Ta2NbCrN4 (P3m1, trigonal), (0001) biaxial strain, ε = +2.4%; AM05 (remark: doubtful); near-Fermi-level density of states (DOS, window half-width ≈ 0.2 eV): 0.486 states/eV per atom; energy difference ΔE with respect to the unstrained lattice: 13.53 meV/atom; mean in-plane stress σ∥ (positive = tensile): 6.968 GPa
In2Cu (Fm-3m), +1.6% uniaxial strain along [001]; r²SCAN+D3(BJ); near-Fermi-level density of states (DOS, window half-width ≈ 0.2 eV): 0.323 states/eV per atom; mean Fermi velocity ⟨vF⟩: 13.10 10⁵ m/s
fcc Tl; PBE+D3(BJ); near-Fermi-level density of states (DOS, window half-width ≈ 0.2 eV): 0.601 states/eV per atom; direction-averaged Drude plasma frequency: 8.944 eV; mean ρ0 × λ over crystal directions: 7.988 10⁻¹⁶ Ω m²
PdNi3 (R-3m); SCAN; near-Fermi-level density of states (DOS, window half-width ≈ 0.2 eV): 1.139 states/eV per atom; mean Fermi velocity ⟨vF⟩: 3.306 10⁵ m/s; spin polarization near the Fermi level: -72.70 %; max. atomic spin moment ms: 0.839 Bohr magnetons
YFeO3 (Pm-3m, cubic); DFT (PBE); near-Fermi-level density of states (DOS, window half-width ≈ 0.2 eV): 0.506 states/eV per atom; spin polarization near the Fermi level: -68.03 %; max. atomic spin moment ms: 2.361 Bohr magnetons
Zr2VRu3Si3 (Amm2, orthorhombic); DFT (PBE); near-Fermi-level density of states (DOS, window half-width ≈ 0.2 eV): 0.617 states/eV per atom; spin polarization near the Fermi level: 16.66 %; max. atomic spin moment ms: 0.916 Bohr magnetons
Ni7Au (P4/mmm, tetragonal), (001) biaxial strain, ε = -1.5%; DFT (PBE); near-Fermi-level density of states (DOS, window half-width ≈ 0.2 eV): 1.745 states/eV per atom; spin polarization near the Fermi level: -79.45 %; max. atomic spin moment ms: 0.667 Bohr magnetons; energy difference ΔE with respect to the unstrained lattice: 3.262 meV/atom; mean in-plane stress σ∥ (positive = tensile): -2.961 GPa
Mn6GaAl (Cmmm, orthorhombic), (001) biaxial strain, ε = +2.4%; DFT (PBEsol); near-Fermi-level density of states (DOS, window half-width ≈ 0.2 eV): 0.891 states/eV per atom; spin polarization near the Fermi level: -51.33 %; max. atomic spin moment ms: 2.658 Bohr magnetons; mean in-plane stress σ∥ (positive = tensile): 6.943 GPa
Ta2WS6 (Cm), +1% biaxial strain in the (001) plane; PBE+D3(BJ); near-Fermi-level density of states (DOS, window half-width ≈ 0.2 eV): 0.534 states/eV per atom; energy difference ΔE with respect to the unstrained lattice: 2.894 meV/atom; mean in-plane stress σ∥ (positive = tensile): 2.651 GPa
Mg5In (R32, rhombohedral), in the Mg5Au lattice; WC (remark: doubtful); near-Fermi-level density of states (DOS, window half-width ≈ 0.2 eV): 0.397 states/eV per atom
hcp Sc (P63/mmc), +2.25% biaxial strain in the (10-10) plane, other dimensions held; TPSS; near-Fermi-level density of states (DOS, window half-width ≈ 0.2 eV): 2.129 states/eV per atom; mean Fermi velocity ⟨vF⟩: 2.149 10⁵ m/s
InS (Fm-3m, cubic), external pressure of 1 GPa; DFT (PBEsol); near-Fermi-level density of states (DOS, window half-width ≈ 0.2 eV): 0.477 states/eV per atom
Ag3As (Pmm2, orthorhombic); SCAN; near-Fermi-level density of states (DOS, window half-width ≈ 0.2 eV): 0.302 states/eV per atom; mean Fermi velocity ⟨vF⟩: 7.609 10⁵ m/s
TiMo7 (C2/m, monoclinic), -1% [001] uniaxial strain; DFT-LDA; near-Fermi-level density of states (DOS, window half-width ≈ 0.2 eV): 0.497 states/eV per atom; stress along the uniaxial loading direction (positive for tension): -2.754 GPa
CoAl3 (Pm-3m, cubic), ε = +3% along [111], all other strain components zero; r2SCAN meta-GGA; near-Fermi-level density of states (DOS, window half-width ≈ 0.2 eV): 0.344 states/eV per atom; mean Fermi velocity ⟨vF⟩: 5.653 10⁵ m/s; energy difference ΔE with respect to the unstrained lattice: 8.185 meV/atom; stress along the uniaxial loading direction (positive for tension): 6.412 GPa
ZrGeSi (F222, orthorhombic); DFT (PBEsol); near-Fermi-level density of states (DOS, window half-width ≈ 0.2 eV): 0.335 states/eV per atom
CuNi2TeO6 (R3); DFT (PBE); near-Fermi-level density of states (DOS, window half-width ≈ 0.2 eV): 0.435 states/eV per atom; spin polarization near the Fermi level: -93.36 %; max. atomic spin moment ms: 1.447 Bohr magnetons
HfTa2ZrSi4 (Pmm2, orthorhombic), under biaxial strain of +3% in the (001) plane, other dimensions fixed; r2SCAN meta-GGA; near-Fermi-level density of states (DOS, window half-width ≈ 0.2 eV): 0.400 states/eV per atom; energy difference ΔE with respect to the unstrained lattice: 32.60 meV/atom; mean in-plane stress σ∥ (positive = tensile): 9.638 GPa
Cu2AuIn (F-43m, cubic), external pressure of 16 GPa; DFT (PBEsol); near-Fermi-level density of states (DOS, window half-width ≈ 0.2 eV): 0.246 states/eV per atom; mean Fermi velocity ⟨vF⟩: 13.26 10⁵ m/s
Ga2AlNAs2 (P3m1, trigonal), under biaxial strain of +1.5% in the (0001) plane, other dimensions fixed; PBEsol+D3(BJ); near-Fermi-level density of states (DOS, window half-width ≈ 0.2 eV): 0.106 states/eV per atom
SnMoSTe3 (P3m1, trigonal); rev-vdW-DF2; near-Fermi-level density of states (DOS, window half-width ≈ 0.2 eV): 0.386 states/eV per atom
Ti2CN (R-3m); PW91; near-Fermi-level density of states (DOS, window half-width ≈ 0.2 eV): 0.324 states/eV per atom; mean Fermi velocity ⟨vF⟩: 6.048 10⁵ m/s
Ag2O3 (Pn-3m, cubic); r²SCAN+D3(BJ); near-Fermi-level density of states (DOS, window half-width ≈ 0.2 eV): 0.730 states/eV per atom
SiSn (P3m1), -1.5% biaxial strain in the (0001) plane; DFT (PBEsol); near-Fermi-level density of states (DOS, window half-width ≈ 0.2 eV): 0.187 states/eV per atom